Simulation summary

Pb2TiSnO6 (P4mm) by DFT (PBEsol) -> CBM effective mass 0.77 m_0
O6PbSn2Sr (Fm-3m) by r2SCAN meta-GGA -> CBM effective mass 0.25 m_0
HfO6Pb2Ti (P4/mmm) by PBE+U (remark: doubtful) -> CBM effective mass 0.90 m_0
Pb4SSeTe2, free-standing 2D crystal by rev-vdW-DF2 (remark: doubtful) -> CBM effective mass 0.83 m_0
Ge3N8Si3 (Imm2), +3% biaxial strain in the (001) plane by DFT-LDA -> CBM effective mass 0.38 m_0
KScF4 (I-4m2) by r2SCAN meta-GGA -> CBM effective mass 2.59 m_0
CdMgO4Zn2 (Pm), -1.6% biaxial strain in the (001) plane by DFT-LDA -> CBM effective mass 0.14 m_0
MoO9W2 (Cmmm), +1.6% biaxial strain in the (001) plane by DFT (PBEsol) (remark: doubtful: the gap is so narrow that the bands may be inverted) -> CBM effective mass 0.23 m_0
In2N5Sc3 (C2/m), +0.5% uniaxial strain along [001] by DFT (PBE) (remark: doubtful: the differences between the cells may be largely numerical noise or rounding) -> CBM effective mass 0.52 m_0
Na3NbO8 (I-42m) by DFT (PBE) (remark: doubtful) -> CBM effective mass 1.64 m_0
Ba4HfO12Ti2Zr (Amm2) by r2SCAN meta-GGA (remark: doubtful) -> CBM effective mass 0.89 m_0
HfTiO4 (hafnium titanate) (Pmmm), -2.4% uniaxial strain along [100] by r2SCAN meta-GGA (remark: doubtful) -> CBM effective mass 0.89 m_0